## GaP (F-43m) with Si on 3.12% of the P sites (7.7×10²⁰ cm⁻³), periodic array of neutral dopants, at the undoped r2SCAN lattice, no spin-orbit coupling
TASK on r2SCAN geometries results
remark: the same calculation in HSE06 missed its lab check
optical effective mass of the holes: 0.440 m_e
unscreened plasma energy: 1.55 eV

## 2H-WS2 (P63/mmc) with N on 1% of the S sites (3.7×10²⁰ cm⁻³), bulk layered crystal, periodic array of neutral dopants, at the undoped r2SCAN+rVV10 lattice, no spin-orbit coupling
r2SCAN on r2SCAN+rVV10 geometries results
remark: the same calculation in HSE06 missed its lab check; the mass is rough, as the band is strongly mixed
optical effective mass of the holes: 0.867 m_e
unscreened plasma energy: 0.765 eV

## 2H-WS2 (P63/mmc) with Sb on 2.08% of the S sites (7.7×10²⁰ cm⁻³), bulk layered crystal, periodic array of neutral dopants, at the undoped r2SCAN+rVV10 lattice, no spin-orbit coupling
HSE06 on r2SCAN+rVV10 geometries results
remark: this method missed its lab check
optical effective mass of the holes: 0.828 m_e
unscreened plasma energy: 1.13 eV

## Ge-site-doped SiGe (F-43m) with 3.7×10²⁰ V atoms per cm³ (1.56% of that sublattice), ordered alloy, neutral dopants in a periodic supercell, undoped r2SCAN lattice parameters, without SOC
LAK on r2SCAN geometries results
remark: the same calculation in HSE06 missed its lab check
optical effective mass of the holes: 0.403 m_e
unscreened plasma energy: 1.12 eV

## Te-site-doped CdTe (F-43m) with 9.0×10²⁰ Sb atoms per cm³ (6.25% of that sublattice), non-SOC calculation, ordered array of charge-neutral dopants, undoped r2SCAN+rVV10 cell parameters
HSE06 on r2SCAN geometries results
remark: this method missed its lab check; the mass is rough, as the band is strongly mixed
optical effective mass of the holes: 0.590 m_e
unscreened plasma energy: 1.45 eV

## BP (F-43m) with 3.12% of the P atoms replaced by Ge (1.3×10²¹ cm⁻³), periodic dopants in charge state q = 0, undoped lattice parameters from r2SCAN, w/o SOC
HSE06 on r2SCAN geometries results
remark: this method missed its lab check
optical effective mass of the holes: 0.425 m_e
unscreened plasma energy: 2.08 eV

## GaP (F-43m) with Zn on 6.25% of the Ga sites (1.5×10²¹ cm⁻³), periodic array of neutral dopants, at the undoped r2SCAN lattice, no spin-orbit coupling
LAK on r2SCAN geometries results
remark: the same calculation in HSE06 missed its lab check
optical effective mass of the holes: 0.518 m_e
unscreened plasma energy: 2.03 eV

## BAs (F-43m) with Be on 6.25% of the B sites (2.3×10²¹ cm⁻³), periodic array of neutral dopants, at the undoped r2SCAN lattice, no spin-orbit coupling
TASK on r2SCAN geometries results
remark: the same calculation in HSE06 missed its lab check
optical effective mass of the holes: 0.350 m_e
unscreened plasma energy: 3.00 eV

## 2H-MoS2 (P63/mmc) with V on 3.12% of the Mo sites (5.8×10²⁰ cm⁻³), bulk layered crystal, periodic array of neutral dopants, at the undoped r2SCAN+rVV10 lattice, no spin-orbit coupling
r2SCAN on r2SCAN+rVV10 geometries results
remark: the same calculation in HSE06 missed its lab check
optical effective mass of the holes: 0.866 m_e
unscreened plasma energy: 0.958 eV

## AlSb (F-43m) with Zn on 6.25% of the Al sites (1.1×10²¹ cm⁻³), periodic array of neutral dopants, at the undoped r2SCAN+rVV10 lattice, no spin-orbit coupling
LAK on r2SCAN geometries results
remark: the same calculation in HSE06 missed its lab check
optical effective mass of the holes: 0.441 m_e
unscreened plasma energy: 1.83 eV

## GaP (F-43m) with 6.25% of the P atoms replaced by C (1.5×10²¹ cm⁻³), periodic dopants in charge state q = 0, undoped lattice parameters from r2SCAN, w/o SOC
HSE06 on r2SCAN geometries results
remark: this method missed its lab check
optical effective mass of the holes: 0.487 m_e
unscreened plasma energy: 2.09 eV